DFT results

| compound | symmetry | system | method | ΔE$_{sub}$ [eV] |
|---|---|---|---|---|
| Sb2Se | P-3m1 | Ge substituting for Sb (site 3 of 3), 1 in 24 | r2SCAN+D3(BJ) | 0.43 |